Simulation summary

1. KDyS2 (R-3m), Zr on Dy's site: r2SCAN+rVV10 with HSE06 band edges (remark: further charges may be stable) zero-phonon line (ZPL) for hole capture at q = 0 2.43 eV, structural relaxation energy after a defect of charge 0 captures a hole 0.42 eV, average vibrational quantum for hole capture by a center of charge 0 33 meV, lower limit on the Huang–Rhys factor for hole capture by a center of charge 0 12.8, ΔE<sub>b</sub> (classical, nonradiative hole capture, q = 0) 2.38 eV, emission peak energy for radiative hole capture in charge state 0 2.01 eV
2. tetragonal Ba<sub>3</sub>IrO<sub>7</sub> (P4/mbm): DFT (r2SCAN) enthalpy of formation -1.96 eV per atom
3. trigonal Ba<sub>3</sub>P<sub>6</sub>O<sub>6</sub>N<sub>8</sub> (P-3), self-trapped hole: DFT (r2SCAN) polaron binding energy 0.23 eV, height of the level above the top of the valence band 1.32 eV, lattice distortion energy 1.09 eV
4. beta-HfMo2O8 (C2/c), Hf vacancy: r2SCAN with HSE06 band edges unpaired-spin count for q = +3 1, unpaired-spin count for q = +2 0.00, unpaired-spin count for q = +1 1, unpaired-spin count for q = 0 0.00, unpaired-spin count for q = -1 1, unpaired-spin count for q = -4 0.00
5. monoclinic Sc<sub>3</sub>RhC<sub>4</sub> (C2/m), (110) surface plane, C termination above Sc, C and Sc: DFT (r2SCAN) surface energy σ 1.56 J/m²
6. monoclinic LaTa<sub>3</sub>O<sub>9</sub> (C2/m), Mg substitutional on La, at the chemical potential limit most favorable to the defect: r2SCAN with HSE06 band edges (remark: further charges may be stable) defect formation energy E^f for a mid-gap Fermi level 1.86 eV
7. hexagonal Ta<sub>3</sub>GaC<sub>2</sub> (P6<sub>3</sub>/mmc), dilute Al solute: DFT (r2SCAN) (remark: it replaces Ga) ΔH<sub>soln</sub> (at solute saturation) 0.03 eV, ΔV 0.3 Å³ per solute atom
8. tetragonal Ba<sub>7</sub>SnBi<sub>2</sub>O<sub>2</sub> (I4/mmm), (103) surface plane, half a plane of Sn termination above Ba: r2SCAN+rVV10 work function Φ 2.17 eV